DFT results

(101) surface of α-cristobalite SiO2 with 4.9 Q³ silanols/nm², band of the Si-O stretch of O bonded to Ge and Si (mixed with the Ge-O stretch of O bonded to Ge and Si; one mode per cell) at the reacting site after the step Ge-O-H* + Hf(NMe2)4 → Ge-O-Hf(NMe2)3* + HNMe2 (earlier: GeCl4 binds at O-H and loses Cl as HCl, then H2O replaces the grafted group's Cl with OH, releasing HCl (three times)), 1.6 nm² surface cell
functional: r2SCAN+rVV10
remark: not checked against measurements; the product may have lower forms
surface-normal component of the infrared intensity per cell: 180 km/mol